Compound & Space group & System & Method & Remark & Heat of formation [eV per atom] \\
\hline
Y₂BiTe & No. 166 & - & hybrid DFT (HSE06) & doubtful: it includes the strain energy of another functional's geometry & -1.36 \\
Li2ZnSiSeSTe2 & P1 & - & WC & - & -0.67 \\
magnesium telluride & No. 166 & ultrathin sheet, layer number N = 1 & r2SCAN+D3(BJ) & - & -0.90 \\
Ga₂In₈As₃PSb₆ & No. 6 & - & DFT (r2SCAN) & - & -0.26 \\
IrSbTe & No. 198 & - & MACE-MPA-0+D3(BJ) (machine-learned potential) & - & -0.46 \\
Tl₂Po & No. 143 & - & rVV10 & - & -0.19 \\
SrMg5SeS5 & P1 & - & hybrid DFT (HSE06) & - & -1.60 \\
BaAgCuSe2 & Cmme & - & DFT-LDA & - & -0.84 \\